Relaxed structures from a DFT study of trisilylamine adsorbed on hydroxylated wurtzite ZnO(0001), with 5.6 bridging OH per nm²

They can include metastable forms and reference structures, such as a clean host or a free molecule. Learned potentials proposed many of the starting structures, and made any amorphous part.

A slab (H21NO54Si3Zn48), relaxed in r2SCAN+rVV10 with the first 54 atoms held:
127
Lattice="11.174 0 0 -5.587 9.677 0 0 0 33" pbc="T T F"
H 0.863 1.576 5
H 6.45 1.576 5
H 0.863 4.802 5
H 6.45 4.801 5
H 0.863 8.027 5
H 6.45 8.027 5
O 0.86 1.577 5.964
O 6.447 1.577 5.964
O 3.672 3.197 5.997
O 9.259 3.197 5.997
O 0.86 4.803 5.964
O 6.447 4.803 5.964
O -1.915 6.423 5.997
O 3.672 6.423 5.997
O 0.86 8.028 5.964
O 6.447 8.029 5.964
O -1.915 9.648 5.997
O 3.672 9.649 5.997
Zn 4.475 1.585 6.592
Zn 10.062 1.585 6.592
Zn 1.898 3.19 6.626
Zn 7.486 3.19 6.626
Zn -1.112 4.81 6.592
Zn 4.475 4.81 6.592
Zn -3.688 6.416 6.626
Zn 1.899 6.416 6.626
Zn -1.112 8.036 6.592
Zn 4.475 8.036 6.592
Zn -3.688 9.642 6.626
Zn 1.898 9.642 6.626
O 4.606 1.587 8.586
O 10.193 1.587 8.586
O 1.752 3.179 8.559
O 7.339 3.179 8.559
O -0.981 4.812 8.586
O 4.606 4.812 8.586
O 1.752 6.405 8.559
O 7.339 6.405 8.559
O -0.981 8.038 8.586
O 4.606 8.038 8.586
O -3.836 9.63 8.559
O 1.752 9.63 8.559
Zn 3.638 3.2 9.166
Zn 9.225 3.2 9.166
Zn -1.949 6.425 9.166
Zn 3.638 6.425 9.166
Zn -1.949 9.651 9.166
Zn 3.638 9.651 9.166
Zn 0.864 1.565 9.272
Zn 6.451 1.565 9.272
Zn 0.864 4.791 9.272
Zn 6.451 4.79 9.272
Zn 0.864 8.016 9.272
Zn 6.451 8.016 9.272
O 3.61 3.208 11.146
O 9.174 3.203 11.13
O -1.96 6.416 11.107
O 3.615 6.422 11.144
O 3.611 9.636 11.13
O 6.475 1.543 11.235
O 0.875 1.573 11.22
O 0.855 4.791 11.21
O 6.454 4.768 11.234
O 0.859 8.025 11.218
O 6.487 8.052 11.231
O -1.984 9.659 11.15
Zn 4.568 1.593 11.725
Zn 10.139 1.591 11.704
Zn -1.042 8.026 11.744
Zn 4.576 8.039 11.725
Zn -1.04 4.808 11.755
Zn 4.556 4.814 11.761
Zn 7.403 6.402 11.828
Zn 1.773 3.194 11.909
Zn 7.38 3.152 11.934
Zn 1.766 6.403 11.878
Zn 1.808 9.599 11.925
Zn -3.791 9.674 11.949
O 10.093 1.611 13.624
O 4.581 1.639 13.679
O -1.094 4.82 13.681
O 4.572 4.852 13.743
O -1.117 8.009 13.67
O 4.628 8.039 13.674
O 1.775 6.39 13.833
O 7.415 6.376 13.784
O 7.347 3.105 13.95
O 1.783 3.205 13.869
O 1.852 9.528 13.919
O 1.801 0.038 13.986
Zn 3.651 3.213 14.317
Zn 3.633 6.486 14.291
Zn 9.306 3.204 14.403
Zn 6.418 4.808 14.371
Zn 6.483 7.991 14.354
Zn 3.749 9.648 14.392
Zn -1.856 9.673 14.366
Zn 6.363 1.412 14.481
Zn -1.875 6.406 14.517
Zn 0.664 1.617 14.592
Zn 0.704 4.8 14.567
Zn 0.681 7.965 14.573
O -0.105 3.185 15.715
O -0.069 6.41 15.726
O -0.269 9.606 15.668
O 10.567 0.235 15.946
H 3.884 6.733 15.996
H 8.768 3.944 16.239
H -2.749 6.172 16.187
H 6.3 2.229 16.312
O 4.143 3.199 16.317
O 6.064 7.599 16.278
H 5.633 8.495 16.423
N 6.193 4.998 16.491
H 5.242 0.03 16.621
H 10.244 0.812 16.645
H -0.199 3.225 16.671
H -0.169 6.454 16.681
H 3.579 3.853 16.769
Si 7.896 4.926 16.987
Si 5.088 6.333 16.996
Si 5.722 3.386 17.092
H 4.027 5.327 17.53
H 7.306 3.456 17.732
H -2.81 5.347 18.332
H 5.231 6.941 18.356
H 5.257 3.191 18.483

A slab (H21NO54Si3Zn48), relaxed in r2SCAN+rVV10 with the first 54 atoms held:
127
Lattice="11.174 0 0 -5.587 9.677 0 0 0 33" pbc="T T F"
H 0.863 1.576 5
H 6.45 1.576 5
H 0.863 4.802 5
H 6.45 4.801 5
H 0.863 8.027 5
H 6.45 8.027 5
O 0.86 1.577 5.964
O 6.447 1.577 5.964
O 3.672 3.197 5.997
O 9.259 3.197 5.997
O 0.86 4.803 5.964
O 6.447 4.803 5.964
O -1.915 6.423 5.997
O 3.672 6.423 5.997
O 0.86 8.028 5.964
O 6.447 8.029 5.964
O -1.915 9.648 5.997
O 3.672 9.649 5.997
Zn 4.475 1.585 6.592
Zn 10.062 1.585 6.592
Zn 1.898 3.19 6.626
Zn 7.486 3.19 6.626
Zn -1.112 4.81 6.592
Zn 4.475 4.81 6.592
Zn -3.688 6.416 6.626
Zn 1.899 6.416 6.626
Zn -1.112 8.036 6.592
Zn 4.475 8.036 6.592
Zn -3.688 9.642 6.626
Zn 1.898 9.642 6.626
O 4.606 1.587 8.586
O 10.193 1.587 8.586
O 1.752 3.179 8.559
O 7.339 3.179 8.559
O -0.981 4.812 8.586
O 4.606 4.812 8.586
O 1.752 6.405 8.559
O 7.339 6.405 8.559
O -0.981 8.038 8.586
O 4.606 8.038 8.586
O -3.836 9.63 8.559
O 1.752 9.63 8.559
Zn 3.638 3.2 9.166
Zn 9.225 3.2 9.166
Zn -1.949 6.425 9.166
Zn 3.638 6.425 9.166
Zn -1.949 9.651 9.166
Zn 3.638 9.651 9.166
Zn 0.864 1.565 9.272
Zn 6.451 1.565 9.272
Zn 0.864 4.791 9.272
Zn 6.451 4.79 9.272
Zn 0.864 8.016 9.272
Zn 6.451 8.016 9.272
O 3.583 3.145 11.136
O 9.163 3.205 11.13
O 3.645 6.413 11.12
O -1.964 6.457 11.132
O 3.588 9.601 11.143
O 0.842 1.587 11.203
O 0.864 4.795 11.207
O 6.489 4.806 11.223
O 0.865 8.011 11.241
O 6.465 8.054 11.21
O -1.978 9.645 11.151
O 6.465 1.566 11.263
Zn 10.114 1.572 11.683
Zn -1.041 4.82 11.705
Zn 4.562 4.767 11.651
Zn 4.555 1.563 11.792
Zn 4.584 8.018 11.771
Zn -1.03 8.05 11.799
Zn 1.752 3.182 11.914
Zn 7.369 3.192 11.942
Zn 1.822 6.385 11.864
Zn 7.389 6.453 11.882
Zn 1.786 9.611 11.939
Zn -3.813 9.674 11.9
O 9.997 1.568 13.595
O 4.59 4.66 13.57
O -1.087 4.841 13.63
O 4.643 7.963 13.722
O 4.56 1.535 13.762
O 1.95 6.318 13.81
O 7.405 6.502 13.847
O -1.016 8.093 13.776
O 1.74 0.098 13.857
O 1.708 3.18 13.885
O 7.337 3.228 13.993
O 1.781 9.537 13.974
Zn 3.596 3.155 14.297
Zn 9.274 3.215 14.342
Zn 3.819 6.307 14.31
Zn 6.368 4.932 14.352
Zn -1.853 6.429 14.412
Zn 3.707 9.583 14.354
Zn -1.998 9.652 14.425
Zn 6.408 1.541 14.497
Zn 0.844 7.827 14.458
Zn 0.57 1.61 14.583
Zn 0.71 4.757 14.559
Zn 6.425 8.163 14.605
O 0.102 6.33 15.641
O 10.749 0.05 15.713
O -0.388 3.184 15.691
O 5.154 5.781 15.825
H -3.894 8.064 16.137
H 1.97 1.843 16.247
O 4.127 3.429 16.244
H -2.44 6.471 16.166
H 4.539 4.339 16.288
O 5.854 1.465 16.384
H 4.844 2.756 16.428
H 5.484 6.389 16.495
H 0.575 8.64 16.489
H -0.508 3.15 16.643
H -0.045 6.409 16.589
N -1.948 9.429 16.61
H 10.656 0.077 16.668
Si 5.353 0.093 17.046
Si -2.516 7.74 17.047
Si 2.52 0.939 17.29
H -1.189 7.398 17.732
H 1.384 0.254 17.95
H -3.401 7.559 18.235
H 3.24 1.747 18.3
H 5.471 0.093 18.524

A slab (H21NO54Si3Zn48), relaxed in r2SCAN+rVV10 with the first 54 atoms held:
127
Lattice="11.174 0 0 -5.587 9.677 0 0 0 33" pbc="T T F"
H 0.863 1.576 5
H 6.45 1.576 5
H 0.863 4.802 5
H 6.45 4.801 5
H 0.863 8.027 5
H 6.45 8.027 5
O 0.86 1.577 5.964
O 6.447 1.577 5.964
O 3.672 3.197 5.997
O 9.259 3.197 5.997
O 0.86 4.803 5.964
O 6.447 4.803 5.964
O -1.915 6.423 5.997
O 3.672 6.423 5.997
O 0.86 8.028 5.964
O 6.447 8.029 5.964
O -1.915 9.648 5.997
O 3.672 9.649 5.997
Zn 4.475 1.585 6.592
Zn 10.062 1.585 6.592
Zn 1.898 3.19 6.626
Zn 7.486 3.19 6.626
Zn -1.112 4.81 6.592
Zn 4.475 4.81 6.592
Zn -3.688 6.416 6.626
Zn 1.899 6.416 6.626
Zn -1.112 8.036 6.592
Zn 4.475 8.036 6.592
Zn -3.688 9.642 6.626
Zn 1.898 9.642 6.626
O 4.606 1.587 8.586
O 10.193 1.587 8.586
O 1.752 3.179 8.559
O 7.339 3.179 8.559
O -0.981 4.812 8.586
O 4.606 4.812 8.586
O 1.752 6.405 8.559
O 7.339 6.405 8.559
O -0.981 8.038 8.586
O 4.606 8.038 8.586
O -3.836 9.63 8.559
O 1.752 9.63 8.559
Zn 3.638 3.2 9.166
Zn 9.225 3.2 9.166
Zn -1.949 6.425 9.166
Zn 3.638 6.425 9.166
Zn -1.949 9.651 9.166
Zn 3.638 9.651 9.166
Zn 0.864 1.565 9.272
Zn 6.451 1.565 9.272
Zn 0.864 4.791 9.272
Zn 6.451 4.79 9.272
Zn 0.864 8.016 9.272
Zn 6.451 8.016 9.272
O 9.199 0.006 11.116
O 3.607 3.197 11.131
O 9.217 3.203 11.132
O -1.983 6.382 11.142
O 3.602 6.433 11.137
O -1.982 9.632 11.145
O 0.901 1.552 11.233
O 6.428 1.615 11.205
O 0.884 4.823 11.242
O 6.445 4.763 11.233
O 0.847 8.037 11.22
O 6.479 8.003 11.224
Zn 10.165 1.605 11.747
Zn 4.54 4.809 11.739
Zn 4.561 8.061 11.676
Zn 7.358 0.002 11.816
Zn 4.539 1.579 11.758
Zn -1.022 4.793 11.813
Zn -1.06 8.005 11.75
Zn 1.796 3.19 11.886
Zn 7.419 3.162 11.929
Zn 7.373 6.369 11.89
Zn 1.788 6.453 11.904
Zn -3.787 9.608 11.933
O 4.545 8.145 13.598
O 4.468 1.569 13.694
O 10.224 1.602 13.682
O 4.471 4.856 13.693
O -1.103 7.944 13.693
O 7.335 0.074 13.758
O -0.968 4.77 13.753
O 7.47 3.13 13.901
O 1.806 3.195 13.874
O 7.301 6.284 13.888
O 1.793 6.578 13.927
O -3.805 9.523 13.955
Zn 9.192 0.052 14.275
Zn 0.841 1.538 14.414
Zn 6.313 4.641 14.376
Zn 0.865 4.893 14.419
Zn -1.968 6.341 14.442
Zn 3.722 6.529 14.355
Zn 6.31 7.894 14.419
Zn 0.728 8.192 14.39
Zn -1.86 9.6 14.448
Zn 3.686 3.2 14.459
Zn 6.284 1.597 14.57
Zn 9.344 3.122 14.626
O 5.373 3.254 15.675
O -0.125 9.57 15.665
O 5.058 6.975 15.84
H 9.092 1.758 15.984
H 1.214 4.884 16.098
O 3.844 9.274 16.23
H 2.954 0.836 16.323
O -0.812 3.799 16.328
O -1.566 6.205 16.308
H -1.09 4.787 16.443
H 4.309 8.406 16.368
N 0.456 1.629 16.48
H 2.299 3.148 16.58
H 5.309 3.247 16.635
H 5.323 6.387 16.553
H -0.174 9.43 16.616
H -4.163 8.791 16.739
Si 0.791 3.421 16.805
H -2.205 6.507 16.957
Si 1.684 0.538 17.097
Si 10.035 0.963 17.074
H 10.806 0.02 18.049
H 9.356 1.714 18.169
H 0.8 3.736 18.256
H 2.04 0.676 18.527

A slab (H21NO54Si3Zn48), relaxed in r2SCAN+rVV10 with the first 54 atoms held:
127
Lattice="11.174 0 0 -5.587 9.677 0 0 0 33" pbc="T T F"
H 0.863 1.576 5
H 6.45 1.576 5
H 0.863 4.802 5
H 6.45 4.801 5
H 0.863 8.027 5
H 6.45 8.027 5
O 0.86 1.577 5.964
O 6.447 1.577 5.964
O 3.672 3.197 5.997
O 9.259 3.197 5.997
O 0.86 4.803 5.964
O 6.447 4.803 5.964
O -1.915 6.423 5.997
O 3.672 6.423 5.997
O 0.86 8.028 5.964
O 6.447 8.029 5.964
O -1.915 9.648 5.997
O 3.672 9.649 5.997
Zn 4.475 1.585 6.592
Zn 10.062 1.585 6.592
Zn 1.898 3.19 6.626
Zn 7.486 3.19 6.626
Zn -1.112 4.81 6.592
Zn 4.475 4.81 6.592
Zn -3.688 6.416 6.626
Zn 1.899 6.416 6.626
Zn -1.112 8.036 6.592
Zn 4.475 8.036 6.592
Zn -3.688 9.642 6.626
Zn 1.898 9.642 6.626
O 4.606 1.587 8.586
O 10.193 1.587 8.586
O 1.752 3.179 8.559
O 7.339 3.179 8.559
O -0.981 4.812 8.586
O 4.606 4.812 8.586
O 1.752 6.405 8.559
O 7.339 6.405 8.559
O -0.981 8.038 8.586
O 4.606 8.038 8.586
O -3.836 9.63 8.559
O 1.752 9.63 8.559
Zn 3.638 3.2 9.166
Zn 9.225 3.2 9.166
Zn -1.949 6.425 9.166
Zn 3.638 6.425 9.166
Zn -1.949 9.651 9.166
Zn 3.638 9.651 9.166
Zn 0.864 1.565 9.272
Zn 6.451 1.565 9.272
Zn 0.864 4.791 9.272
Zn 6.451 4.79 9.272
Zn 0.864 8.016 9.272
Zn 6.451 8.016 9.272
O 3.588 3.197 11.136
O 9.171 3.211 11.129
O 3.617 6.384 11.134
O -1.977 6.454 11.139
O 3.593 9.64 11.121
O -2.009 9.658 11.127
O 0.858 1.585 11.217
O 6.477 1.566 11.242
O 0.871 4.774 11.221
O 6.477 4.82 11.236
O 0.874 7.99 11.239
O 6.461 8.023 11.213
Zn 4.549 1.584 11.705
Zn 10.128 1.588 11.7
Zn -1.036 4.821 11.7
Zn 4.555 8.024 11.685
Zn -1.038 8.073 11.738
Zn 4.574 4.777 11.755
Zn 7.37 3.204 11.93
Zn 1.805 6.363 11.9
Zn 7.388 6.441 11.935
Zn -3.832 9.646 11.918
Zn 1.794 9.605 11.906
Zn 1.779 3.171 11.955
O 4.571 1.585 13.634
O 10.034 1.601 13.622
O -1.076 4.866 13.632
O 4.5 8.015 13.605
O 4.61 4.717 13.704
O -1.032 8.181 13.692
O 1.77 3.155 13.944
O 1.852 6.291 13.899
O -3.734 6.509 13.933
O 1.793 9.527 13.922
O -3.89 9.66 13.878
O 7.353 3.223 13.951
Zn 9.28 3.24 14.348
Zn 3.753 6.37 14.318
Zn -1.83 6.512 14.341
Zn 3.586 0.059 14.37
Zn 6.398 1.546 14.367
Zn 3.671 3.138 14.39
Zn 0.782 7.888 14.403
Zn 3.71 9.632 14.357
Zn 6.379 4.935 14.546
Zn 0.626 1.581 14.577
Zn 0.674 4.757 14.572
Zn 6.241 8.076 14.563
O 10.868 0.002 15.697
O -0.334 3.239 15.696
O -0.205 6.537 15.665
O 5.299 6.475 15.671
H 5.89 1.085 15.853
O 4.498 3.035 16.247
O 3.627 0.612 16.279
H 7.171 4.499 16.255
H 10.676 0.052 16.638
H -0.477 3.228 16.647
H 5.228 6.418 16.628
H -0.281 6.682 16.613
H 3.084 0.14 16.916
H 8.018 0.238 16.911
H 3.972 3.529 16.888
Si 5.018 1.487 17.17
H 5.532 0.152 17.725
Si 6.866 3.987 17.668
N 6.597 2.329 17.763
Si 7.833 1.187 18.064
H 5.713 4.817 18.111
H 9.148 1.897 18.186
H 4.127 1.88 18.328
H 8.072 4.424 18.422
H 7.666 0.376 19.294

A slab (H21NO54Si3Zn48), relaxed in r2SCAN+rVV10 with the first 54 atoms held:
127
Lattice="11.174 0 0 -5.587 9.677 0 0 0 33" pbc="T T F"
H 0.863 1.576 5
H 6.45 1.576 5
H 0.863 4.802 5
H 6.45 4.801 5
H 0.863 8.027 5
H 6.45 8.027 5
O 0.86 1.577 5.964
O 6.447 1.577 5.964
O 3.672 3.197 5.997
O 9.259 3.197 5.997
O 0.86 4.803 5.964
O 6.447 4.803 5.964
O -1.915 6.423 5.997
O 3.672 6.423 5.997
O 0.86 8.028 5.964
O 6.447 8.029 5.964
O -1.915 9.648 5.997
O 3.672 9.649 5.997
Zn 4.475 1.585 6.592
Zn 10.062 1.585 6.592
Zn 1.898 3.19 6.626
Zn 7.486 3.19 6.626
Zn -1.112 4.81 6.592
Zn 4.475 4.81 6.592
Zn -3.688 6.416 6.626
Zn 1.899 6.416 6.626
Zn -1.112 8.036 6.592
Zn 4.475 8.036 6.592
Zn -3.688 9.642 6.626
Zn 1.898 9.642 6.626
O 4.606 1.587 8.586
O 10.193 1.587 8.586
O 1.752 3.179 8.559
O 7.339 3.179 8.559
O -0.981 4.812 8.586
O 4.606 4.812 8.586
O 1.752 6.405 8.559
O 7.339 6.405 8.559
O -0.981 8.038 8.586
O 4.606 8.038 8.586
O -3.836 9.63 8.559
O 1.752 9.63 8.559
Zn 3.638 3.2 9.166
Zn 9.225 3.2 9.166
Zn -1.949 6.425 9.166
Zn 3.638 6.425 9.166
Zn -1.949 9.651 9.166
Zn 3.638 9.651 9.166
Zn 0.864 1.565 9.272
Zn 6.451 1.565 9.272
Zn 0.864 4.791 9.272
Zn 6.451 4.79 9.272
Zn 0.864 8.016 9.272
Zn 6.451 8.016 9.272
O 3.601 3.156 11.145
O 9.175 3.205 11.129
O 3.617 6.384 11.133
O -1.958 6.464 11.134
O 3.582 9.622 11.133
O -1.982 9.661 11.123
O 0.841 1.581 11.205
O 0.877 4.794 11.211
O 6.474 4.829 11.238
O 0.883 8.005 11.245
O 6.454 8.038 11.207
O 6.476 1.573 11.259
Zn 10.119 1.571 11.699
Zn -1.03 4.822 11.686
Zn 4.558 4.767 11.719
Zn 4.556 8.015 11.708
Zn 4.56 1.555 11.794
Zn -1.025 8.082 11.77
Zn 1.764 3.173 11.904
Zn 7.375 3.211 11.919
Zn 1.807 6.38 11.916
Zn 7.402 6.463 11.891
Zn 1.787 9.615 11.943
Zn -3.801 9.658 11.892
O 10.007 1.562 13.625
O -1.076 4.851 13.61
O 4.529 7.964 13.639
O 4.596 1.53 13.743
O 4.574 4.672 13.671
O -1.013 8.184 13.717
O 1.733 0.014 13.822
O 1.722 3.158 13.876
O 1.866 6.305 13.907
O -3.715 6.543 13.885
O 7.373 3.298 13.951
O 1.789 9.556 13.981
Zn 3.606 3.115 14.299
Zn 9.304 3.227 14.337
Zn -1.815 6.506 14.32
Zn 6.435 1.594 14.416
Zn 6.388 4.96 14.391
Zn 3.771 6.328 14.359
Zn 3.717 9.583 14.365
Zn 0.631 1.555 14.517
Zn 0.781 7.88 14.455
Zn 6.31 8.1 14.521
Zn 3.581 0 14.595
Zn 0.676 4.755 14.562
O -0.295 3.186 15.667
O 5.415 6.266 15.666
O -0.221 6.413 15.656
O 5.327 9.607 15.674
H 3.431 0.103 16.173
H 2.871 7.662 16.178
O 3.862 2.877 16.348
O 6.228 1.747 16.364
H 4.809 2.542 16.434
H 3.374 2.051 16.518
H 0.457 8.825 16.499
H -0.442 3.183 16.617
H 5.347 6.133 16.615
H -0.3 6.531 16.607
H 5.334 9.633 16.635
Si 6.368 0.419 17.241
H 8.889 2.607 17.648
Si 2.917 8.127 17.599
N 8.031 0.103 17.715
H 4.299 7.96 18.114
Si 8.987 1.35 18.431
H 2.01 7.224 18.356
H 5.518 0.471 18.458
H 10.411 0.921 18.468
H 8.562 1.653 19.823

A slab (H21NO54Si3Zn48), relaxed in r2SCAN+rVV10 with the first 54 atoms held:
127
Lattice="11.174 0 0 -5.587 9.677 0 0 0 33" pbc="T T F"
H 0.863 1.576 5
H 6.45 1.576 5
H 0.863 4.802 5
H 6.45 4.801 5
H 0.863 8.027 5
H 6.45 8.027 5
O 0.86 1.577 5.964
O 6.447 1.577 5.964
O 3.672 3.197 5.997
O 9.259 3.197 5.997
O 0.86 4.803 5.964
O 6.447 4.803 5.964
O -1.915 6.423 5.997
O 3.672 6.423 5.997
O 0.86 8.028 5.964
O 6.447 8.029 5.964
O -1.915 9.648 5.997
O 3.672 9.649 5.997
Zn 4.475 1.585 6.592
Zn 10.062 1.585 6.592
Zn 1.898 3.19 6.626
Zn 7.486 3.19 6.626
Zn -1.112 4.81 6.592
Zn 4.475 4.81 6.592
Zn -3.688 6.416 6.626
Zn 1.899 6.416 6.626
Zn -1.112 8.036 6.592
Zn 4.475 8.036 6.592
Zn -3.688 9.642 6.626
Zn 1.898 9.642 6.626
O 4.606 1.587 8.586
O 10.193 1.587 8.586
O 1.752 3.179 8.559
O 7.339 3.179 8.559
O -0.981 4.812 8.586
O 4.606 4.812 8.586
O 1.752 6.405 8.559
O 7.339 6.405 8.559
O -0.981 8.038 8.586
O 4.606 8.038 8.586
O -3.836 9.63 8.559
O 1.752 9.63 8.559
Zn 3.638 3.2 9.166
Zn 9.225 3.2 9.166
Zn -1.949 6.425 9.166
Zn 3.638 6.425 9.166
Zn -1.949 9.651 9.166
Zn 3.638 9.651 9.166
Zn 0.864 1.565 9.272
Zn 6.451 1.565 9.272
Zn 0.864 4.791 9.272
Zn 6.451 4.79 9.272
Zn 0.864 8.016 9.272
Zn 6.451 8.016 9.272
O 3.643 3.229 11.136
O -1.963 6.4 11.117
O 3.621 6.414 11.125
O 3.62 9.62 11.145
O 0.866 1.58 11.234
O 6.455 1.563 11.234
O 9.184 3.166 11.151
O 0.832 4.811 11.191
O 6.482 4.781 11.232
O 0.831 8.02 11.202
O 6.476 8.051 11.239
O -1.979 9.657 11.162
Zn 4.554 1.602 11.739
Zn 10.135 1.566 11.761
Zn 1.794 3.233 11.816
Zn -1.048 4.792 11.776
Zn 4.588 4.843 11.781
Zn -1.054 8.007 11.77
Zn 4.567 8.003 11.766
Zn 7.379 3.164 11.944
Zn 1.781 6.41 11.856
Zn 7.407 6.413 11.866
Zn 1.781 9.598 11.855
Zn -3.792 9.665 11.933
O 10.135 1.491 13.728
O 4.525 1.674 13.709
O -1.079 4.731 13.704
O 4.656 4.896 13.739
O -1.15 7.977 13.704
O 4.595 7.968 13.717
O 1.836 3.311 13.761
O 1.771 6.417 13.77
O 7.432 6.427 13.824
O 1.765 9.531 13.83
O 1.798 0.071 13.985
O 7.344 3.09 13.961
Zn 3.678 3.311 14.284
Zn 3.642 9.557 14.296
Zn 6.343 1.428 14.423
Zn 0.823 1.742 14.406
Zn 6.48 4.841 14.429
Zn 6.453 8.025 14.391
Zn -1.845 9.661 14.366
Zn 9.34 3.124 14.47
Zn 3.599 6.443 14.509
Zn 0.683 7.947 14.527
Zn 0.743 4.841 14.558
Zn -1.859 6.325 14.57
O 0.075 3.087 15.692
O -0.006 6.415 15.72
O -0.224 9.673 15.662
H -2.487 5.572 16.085
H 3.409 6.238 16.094
H 8.741 3.296 16.195
O 3.914 3.822 16.334
H 3.609 4.782 16.301
O 6.021 7.82 16.283
O 3.95 9.346 16.327
H 4.762 8.728 16.393
H 5.839 2.353 16.529
H 5.281 0.08 16.616
H 0.01 2.968 16.644
N 6.44 4.961 16.579
H -0.118 6.391 16.674
H 3.237 8.853 16.749
Si 5.397 3.644 17.112
Si 8.096 4.376 17.056
Si 6.179 6.589 17.291
H 7.409 3.252 17.906
H -2.2 4.844 18.167
H 4.986 6.431 18.166
H -3.803 6.782 18.163
H 5.118 3.603 18.561

A slab (H12O54Zn48), relaxed in r2SCAN+rVV10 with the first 54 atoms held:
114
Lattice="11.174 0 0 -5.587 9.677 0 0 0 29" pbc="T T F"
H 0.863 1.576 5
H 6.45 1.576 5
H 0.863 4.802 5
H 6.45 4.801 5
H 0.863 8.027 5
H 6.45 8.027 5
O 0.86 1.577 5.964
O 6.447 1.577 5.964
O 3.672 3.197 5.997
O 9.259 3.197 5.997
O 0.86 4.803 5.964
O 6.447 4.803 5.964
O -1.915 6.423 5.997
O 3.672 6.423 5.997
O 0.86 8.028 5.964
O 6.447 8.029 5.964
O -1.915 9.648 5.997
O 3.672 9.649 5.997
Zn 4.475 1.585 6.592
Zn 10.062 1.585 6.592
Zn 1.898 3.19 6.626
Zn 7.486 3.19 6.626
Zn -1.112 4.81 6.592
Zn 4.475 4.81 6.592
Zn -3.688 6.416 6.626
Zn 1.899 6.416 6.626
Zn -1.112 8.036 6.592
Zn 4.475 8.036 6.592
Zn -3.688 9.642 6.626
Zn 1.898 9.642 6.626
O 4.606 1.587 8.586
O 10.193 1.587 8.586
O 1.752 3.179 8.559
O 7.339 3.179 8.559
O -0.981 4.812 8.586
O 4.606 4.812 8.586
O 1.752 6.405 8.559
O 7.339 6.405 8.559
O -0.981 8.038 8.586
O 4.606 8.038 8.586
O -3.836 9.63 8.559
O 1.752 9.63 8.559
Zn 3.638 3.2 9.166
Zn 9.225 3.2 9.166
Zn -1.949 6.425 9.166
Zn 3.638 6.425 9.166
Zn -1.949 9.651 9.166
Zn 3.638 9.651 9.166
Zn 0.864 1.565 9.272
Zn 6.451 1.565 9.272
Zn 0.864 4.791 9.272
Zn 6.451 4.79 9.272
Zn 0.864 8.016 9.272
Zn 6.451 8.016 9.272
O 3.602 3.239 11.126
O -1.897 6.418 11.13
O 3.624 6.418 11.112
O 3.602 9.598 11.125
O 3.598 0 11.177
O 0.839 1.527 11.238
O 6.426 1.623 11.237
O 9.185 3.16 11.177
O 0.86 4.812 11.185
O 6.488 4.789 11.238
O 0.86 8.015 11.185
O 6.489 8.037 11.238
Zn 10.109 1.521 11.767
Zn 4.522 1.638 11.767
Zn 1.753 3.195 11.811
Zn -1.003 4.776 11.775
Zn 4.567 4.841 11.767
Zn 7.449 6.413 11.809
Zn 4.567 7.996 11.766
Zn -1.003 8.06 11.775
Zn 1.753 9.631 11.811
Zn 1.8 6.414 11.892
Zn 7.379 3.187 11.977
Zn -3.795 9.64 11.977
O 10.022 1.36 13.732
O 4.436 1.796 13.732
O 1.666 3.163 13.74
O -0.983 4.697 13.714
O 4.637 4.879 13.7
O 4.638 7.955 13.699
O -0.983 8.136 13.714
O 1.666 9.667 13.74
O -3.555 6.415 13.774
O 1.799 6.415 13.792
O 7.362 3.189 14.086
O -3.812 9.641 14.086
Zn 3.509 3.418 14.311
Zn -1.672 6.417 14.306
Zn 3.509 9.414 14.311
Zn 3.759 0.06 14.398
Zn 6.278 1.524 14.394
Zn 0.69 1.629 14.394
Zn 9.346 3.096 14.398
Zn 6.442 4.95 14.38
Zn 6.442 7.88 14.38
Zn 0.871 4.836 14.64
Zn 0.871 7.994 14.64
Zn 3.631 6.416 14.67
O 2.779 4.696 15.735
O -0.186 6.417 15.72
O 5.763 6.416 15.726
O 2.78 8.135 15.735
O 5.316 0.269 15.759
O -0.271 2.886 15.758
H 5.195 0.471 16.69
H -0.391 2.688 16.691
H 2.836 4.564 16.684
H -0.317 6.419 16.671
H 5.924 6.417 16.673
H 2.839 8.265 16.684
